Simulation summary

We ran optB88-vdW//rev-vdW-DF2 on CH$_3$OH* → CH$_3$* + OH* on the Ru(10-15) surface with 1.8 PhEt nm⁻² preadsorbed (1.69 nm² cell, PhEt: ethylbenzene) (remark: the same calculation in rev-vdW-DF2 missed its lab check on clean surfaces' barriers; the clean surface was searched harder than the layer; only an estimate, as no saddle converged; the clean surface's cell may differ in width) and found that its E$_{TS}$(covered) − E$_{TS}$(clean), both relative to the gas phase is 0.59 eV.

When AlN in the NaCl (B1) structure containing 25% magnesium and 25% zirconium on the metal sites (fully relaxed, single Al$_{24}$Mg$_{12}$Zr$_{12}$N$_{48}$ SQS) is calculated with r2SCAN+rVV10 (remark: this method missed its lab check), the energy relative to the wurtzite phase is 120.0 meV per formula unit.

We ran r2SCAN on HSE06 geometries on substitutional antimony on the hafnium site in zircon-type hafnium(IV) silicate (charge 0, spin 1/2, about D2d symmetry, nucleus: Sb with 8 O at 2.15 to 2.32 Å, part of the defect and with the most spin) (remark: this charge is never the stable one; the isotropic part lacks core polarization; in a test radical the isotropic part was over 25% off the all-electron value) and found that its isotropic ¹²¹Sb hyperfine coupling constant is 21682 MHz and its b(¹²¹Sb) (hyperfine convention A∥ = a + 2b) is 6.23 MHz.

When a surface O atom (bonded to 3 Ga; level with the adsorbate-free surface's top heavy atom) beside reacted Si2Cl6 (split into Cl4Si2 (on O) and 2 × Cl (on Ga)) on bare (010)-oriented β-Ga$_2$O$_3$ surface (adsorbed at an areal density of 0.73/nm²) is calculated with r2SCAN ΔSCF on r2SCAN+rVV10 geometries (remark: its lab check passed, but had no case like this; the surface is metastable, as it has a lower form; other products may be lower), the O 1s binding energy (referenced to the vacuum level of the adsorbate-free surface, calibrated to one measured line) is 536.46 eV, the O 1s core-level shift with respect to the substrate line is 0.12 eV, the O 1s core-level shift excluding final-state screening, relative to the same line of the substrate is 0.25 eV and the final-state (screening) contribution to the O 1s binding energy shift from the substrate line is -0.13 eV.

We ran r2SCAN+rVV10 on the etch step (*O)3SiCl + HF(g) + HF(g) → (*O)2SiClF + *OH + HF(g) (HF breaking the Si-O back bond, with a second HF as the proton's relay) on (101) face of low cristobalite (SiO$_2$) bearing 4.9 Cl atoms per nm² (1.63 nm² surface cell) (remark: this method missed its lab check on barriers; a better way to the gas may need less) and found that its effective activation energy E$_a$,eff (largest rise from any state to any subsequent state, desorption included) is 1.16 eV.

When the recoil ejection of CuO from the surface of O/Cu(111) at a coverage of 4.6 atoms/nm² (CuO with its shared ligands kicked outward normal to the surface, its Cu bonded to 9 surface Cu atoms and its O atoms making 2 bonds to surface Cu, Cu 1.10 Å under the uppermost atom, 0.66 nm², 0 K, one run at 7.869 eV recoil) is calculated with r2SCAN molecular dynamics, the largest slab-atom displacement at the moment the ejected CuO comes clear is 0.31 Å.

We ran HSE06 ΔSCF on r2SCAN+rVV10 geometries on a Cl atom (bonded to Mo, and to Hf of the surface; Cl-Mo 2.69 Å, Cl-surface Hf 2.54 Å) of intact adsorbed MoOCl4 on pristine (-111) facet of m-HfO$_2$ (adsorbed at an areal density of 0.76/nm²) (remark: not checked against measurements) and found that its Cl 2p3/2 core-electron binding energy shift (ΔCEBE) relative to Cl bound to Mo in an isolated MoOCl$_4$ molecule is -2.30 eV.

When the reaction Rh(cod)(Cp)* → Rh(cyclo[CCHCHCHCH])(cod)* + H* on Rh(111) precovered with 7.6 CO per nm² (1.57 nm² cell, cod: 1,5-cyclooctadiene) is calculated with optB88-vdW//rev-vdW-DF2 (remark: the same calculation in rev-vdW-DF2 missed its lab check on clean surfaces' barriers; any barrier to entering the layer is left out), the transition-state energy relative to the gas-phase reactant is -1.55 eV.

We ran hybrid DFT (HSE06) on substitutional calcium on the indium site in InAl$_3$As$_4$ in P-43m (ordered phase of the alloy) (remark: a further charge may be stable; not checked against measurements) and found that its max. stable charge state q is 0.00 e and its lowest charge state that is stable is -1 e.

When a single F-for-O substitution in a low-density model of amorphous InGaZnO$_4$ at 5.53 g/cm³ is calculated with DFT (r2SCAN) (remark: a learned potential made the glass; not checked against measurements; some of the neutral vacancies are shallow in r2SCAN, and may ionise in a larger cell), the standard deviation over sites of the Fermi level, counted upwards from the conduction band minimum, at which the ion takes two electrons and parts into a neutral O vacancy and a distant ion (charge +1) is 0.16 eV.

When an O atom (bonded to 4 Zn; 3.16 Å from the defect) at an O vacancy holding two H (charge +2; as one H on metal and a hydroxyl; the missing O was bonded to 1 Ga and 3 Zn; nearest metals Ga at 1.8 Å, Zn at 1.9 Å, Zn at 2.5 Å, Ga at 3.2 Å and Zn at 3.2 Å) in amorphous Ga-Zn oxide (Ga:Zn = 1:5) is calculated with DFT (r2SCAN) (remark: such values missed their lab check; a learned potential made the glass), the electric quadrupole coupling constant C_Q of the O-17 nucleus is 1.94 MHz and the EFG asymmetry parameter η is 0.73.

When a Zn atom (with a share of the trapped electrons; neighbours O at 1.96, 2.01 and 2.04 Å; nearest metal In at 2.61 Å; 1.57 Å from the defect) at an O vacancy (charge 0; the missing O was bonded to 1 In and 3 Zn; nearest metals Zn at 1.6 Å, In at 1.6 Å, Zn at 2.2 Å, Zn at 2.8 Å and In at 3.3 Å) in amorphous In-Zn oxide (In:Zn = 1:2) is calculated with HSE06 on r2SCAN geometries (remark: such values missed their lab check; a learned potential made the glass; it may ionize in a larger cell), the ⁶⁷Zn quadrupole coupling constant (C_Q) is 14.1 MHz and the EFG asymmetry parameter η is 0.68.

We ran DFT (r2SCAN) on an H-occupied O vacancy in amorphous In-W oxide with In:W = 5:1 (Fermi energy set to the CBM, with respect to ½O$_2$ and ½H$_2$) (remark: a learned potential made the glass; not checked against measurements; single trapped electrons weren't searched, and may be lower in hybrids; some of its traps are shallow in r2SCAN, and may ionise in a larger cell) and found that its σ of the defect formation energy E^f over all sampled sites for q = -1 is 0.50 eV.

We ran ωB97X-D3(BJ) on the gas-phase protonolysis TS for ReCl5 + (CH3)2NNH2 → Re(CH3N(CH3)NH)Cl4 + HCl (on the triplet potential energy surface) and found that its Re···Cl separation in the bond undergoing cleavage is 2.59 Å, its Mayer bond order of the breaking Re–Cl bond is 0.50, its H···N separation in the bond undergoing cleavage is 1.36 Å, its Mayer bond order of the breaking H–N bond is 0.29, its d(Re–N) of the forming bond is 2.07 Å and its Mayer bond order of the forming Re-N bond is 1.29.

We ran PBEsol ΔSCF on r2SCAN+rVV10 geometries on a surface Ni atom (bonded to 4 Si, and to Br and Ti of the adsorbate; 0.3 Å above the adsorbate-free surface's top heavy atom; one of 2 alike) beside reacted TiBr4 (split into Br3Ti (on Ni and Si) and Br (on Si)) on clean NiSi(010) surface (indexed in Pnma with b as the shortest axis) (adsorbed at an areal density of 0.89/nm²) (remark: its lab check passed, but had no case like this; the thin slab distorts; the surface is metastable, as it has a lower form; other products may be lower) and found that its Ni 2p3/2 core-level shift with respect to the substrate line is -0.91 eV.

When inward diffusion of N at the Al-terminated Al3Ta(110) surface (1.4 N atoms/nm², from its most stable site up to 2.15 Å deep to that 2.15 to 5 Å deep) is calculated with r2SCAN+rVV10 on rescaled rev-vdW-DF2 geometries (remark: not checked against measurements), the overall classical barrier height (ZPE excluded) is 1.32 eV.

When a ligand-exchange intermediate for RhCl(PF3)2(g) + SiH(CH3)3(g) → RhH(PF3)2(g) + SiCl(CH3)3(g) (singlet, Rh–Cl not yet broken, Rh–H already formed, no other reacting bond present) is calculated with PW6B95-D3(BJ)//ωB97X-D3(BJ) (remark: not checked against measurements), the enthalpy relative to the separated reactants at 298 K is -92.5 kJ/mol.

We ran DFT (PBEsol) on lattice diffusion of S in Ir (remark: the same calculation in r2SCAN missed its lab check) and found that its diffusion activation energy Q, including any defect formation is 3.02 eV.

When substitutional mercury on the titanium site in rutile (titanium(IV) oxide) (total magnetization (μB): 1 for q = +1, 0 for q = 0) is calculated with hybrid DFT (HSE06) (remark: one charge is never the lowest (negative U); depends on the cell's size; such values missed their lab check), the 0 K emission peak width (FWHM) for capture of a CBM electron by the +1 charge state is 0.51 eV.

We ran PBEsol on HSE06 geometries on the magnesium-carbon pair (Mg$_\text{B}$–C$_\text{B}$) in h-boron nitride in P6$_3$/mmc (at the measured lattice, charge +1, spin 1/2, about C1 symmetry, nucleus: Mg with 4 N at 1.94 to 2.14 Å, part of the defect, 1.97 Å from the atom with the most spin) and found that its ²⁵Mg quadrupolar coupling constant C$_Q$ is -7.45 MHz and its spin density integrated over the atom's Voronoi cell is 0.006 electrons.

We ran HSE06 ΔSCF on r2SCAN+rVV10 geometries on a surface Al atom (bonded to 3 O, and to Br of the adsorbate; 0.4 Å above the adsorbate-free surface's top heavy atom; one of 3 alike) beside intact adsorbed TiBr4 on bare α-Al2O3(0001) (coverage 0.73 per nm²) (remark: its lab check passed, but had no case like this; partly dissociated, with a bond stretched by over 18%) and found that its Al 2p3/2 core-level shift with respect to the substrate line is 0.33 eV.

We ran r2SCAN ΔSCF on r2SCAN+rVV10 geometries on a surface As atom (bonded to 3 Ga, and to F of the adsorbate; 0.4 Å below the adsorbate-free surface's top heavy atom) beside reacted F2 (split into F (on As) and F (on Ga)) on GaAs(110) (clean surface) (adsorbed at an areal density of 0.74/nm²) (remark: its lab check passed, but had no case like this; other products may be lower) and found that its As 3d5/2 core-level shift with respect to the substrate line is 1.36 eV, its As 3d5/2 core-level shift excluding final-state screening, relative to the same line of the substrate is 1.08 eV and its final-state (screening) contribution to the As 3d5/2 binding energy shift from the substrate line is 0.28 eV.

When the reaction Mo(CH2CHCH2)Cp(CO)2* + O* → Mo(cyclo[CCHCHCHCH])(CH2CHCH2)(CO)2* + OH* on Mo(111) is calculated with optB88-vdW//rev-vdW-DF2 (remark: this method puts whole depositions too far uphill), the reaction energy relative to isolated adsorbed species, without coadsorbate interactions is 0.48 eV.

We ran DD-RSH-CAM on substitutional selenium on the fluorine site in rhombohedral yttrium oxide fluoride (remark: an unsure finite-size correction; the host's gap may be too wide; this method missed its lab check) and found that its transition level (5+/+) above E$_v$ is 3.14 eV and its transition level (5+/+) below E$_c$ is 5.38 eV.

When Ru on Ge's site in rutile GeO2 in P42/mnm (charge +1, spin 3/2, about D2h symmetry, nucleus: Ru with 6 O at 1.91 to 1.94 Å, part of the defect and with the most spin) is calculated with r2SCAN on HSE06 geometries (remark: not checked against measurements), the quadrupolar coupling constant of ruthenium-101 is 55.2 MHz.

When nickel on a lattice site in diamond (carbon) (charge -2, spin 1, about C3v symmetry, nucleus: C with 4 C at 1.48 to 1.56 Å, 2.51 Å from the atom with the most spin, mean of 3 alike) is calculated with PBEsol on HSE06 geometries, the ¹³C isotropic hyperfine parameter a$_{iso}$ is 6.17 MHz, the b(¹³C) (where A∥ = a + 2b) is 0.97 MHz and the spin density integrated over the atom's Voronoi cell is 0.014 electrons.

We ran DFT (r2SCAN) on an O atom (bonded to 1 In and 3 Ga; 3.37 Å from the defect) at an O vacancy holding one H (charge +1; as H on metal; the missing O was bonded to 3 In and 1 Ga; nearest metals In at 2.0 Å, In at 2.1 Å, Ga at 2.1 Å, In at 2.7 Å and Ga at 3.7 Å) in amorphous In-Ga oxide (In:Ga = 3:1) (remark: such values missed their lab check; a learned potential made the glass) and found that its electric quadrupole coupling constant C_Q of the O-17 nucleus is 3.16 MHz and its EFG asymmetry parameter η is 0.26.

We ran HSE06+rVV10 on r2SCAN+rVV10 geometries on a lone Pb atom on free-standing trigonal-prismatic (1H) monolayer MoS$_2$ with two O replacing the stacked S pair of one column (remark: the same calculation in r2SCAN+rVV10 missed its lab check) and found that its binding energy at the most stable site, relative to the free atom (positive = bound) is 1.28 eV, its relative energy of the permeation transition state (reference: isolated atom) is 4.56 eV, its energy relative to an adatom on the pristine sheet at its deepest site is -0.17 eV and its saddle-point energy for permeation through the sheet, relative to an adatom on the pristine sheet is 5.67 eV.

When the etch step SF6(g) → 3 F (each on 1 Al) + SF3 (on 1 N) (SF6 breaking its S-F bond) on uncovered AlN (10-10) crystal face (0.93 nm² surface cell) is calculated with HSE06-D3(BJ)//r2SCAN+rVV10 (remark: not checked against measurements; a spin crossing wasn't calculated; its electronic state is in doubt), the forward barrier from the adsorbed state is 0.48 eV, the barrier height relative to the separated reactants is 0.11 eV, the energy barrier for the reverse reaction is 5.56 eV and the overall energy barrier (largest rise from any state to a later one) is 0.48 eV.

We ran LAK on r2SCAN+rVV10 geometries on Br-doped 2H-MoTe$_2$ (P63/mmc) with 1% of Te sites substituted (2.6×10²⁰ cm⁻³) (no SOC, bulk layered, periodic neutral dopants at the undoped r2SCAN+rVV10 lattice constants, m site) (remark: not checked against measurements; another form is close in energy, and other methods may prefer it) and found that its ratio of doped to pristine conduction band velocity where E$_F$ would lie with one electron per dopant, corrected for the array's zone folding is 0.95, its spectral weight of the unfolded conduction band at the level corresponding to one electron per dopant is 94 %, its contribution of bromine orbitals to the conduction band at the hypothetical Fermi surface for one electron per dopant is 0.2 % and its projected weight of the undoped conduction band on the atom to be replaced, at the level one electron per dopant would reach is 0.2 %.

When the band of the rock of NH2 bonded to Si (the lower in wavenumber of 2 such; one mode per cell) at the reacting site after the step N-H* + HfCl4 → N-HfCl3* + HCl on amorphous Si$_3$N$_4$ at surface coverages of 4.3 nm⁻² for NH$_2$ and 4.3 nm⁻² for NH (cell area 1.2 nm²) is calculated with DFT (PBEsol) (remark: not checked against measurements; one small patch, and a learned potential made the glass; the product may have lower forms), the IR intensity per cell from the dynamic dipole normal to the surface is 4.8 km/mol.

When Ta on Hf's site next to a vacancy of O in HfZrO4 in Pc (polar orthorhombic phase, Hf and Zr in alternate (001) planes, charge -2, spin 1/2, on the O site with 1 Hf and 2 Zr at a mean 2.11 Å, about C1 symmetry, nucleus: O with 2 Zr at 2.03 to 2.16 Å and 1 Hf at 2.09 Å, 3.61 Å from the atom with the most spin) is calculated with hybrid DFT (HSE06), the Fermi contact hyperfine coupling a$_{iso}$ of ¹⁷O is -6.26 MHz, the ¹⁷O anisotropic hfi parameter (A∥ − a)/2 is -2.32 MHz, the spin density integrated over the atom's Voronoi cell is 0.026 electrons, the s-orbital spin population in the atom's PAW sphere is 0.001 electrons and the N$_p$↑ − N$_p$↓ in the atom's PAW sphere is 0.008 electrons.